Calculated properties

c-silicon, point defect Mg_Si, charge -1, C3v but nearly Td symmetry by r2SCAN => average Mg–Si bond length (3 bonds of the defect Mg, 64-site supercell, single k-point) 2.495 angstrom, total spin moment m_spin 1 Bohr magnetons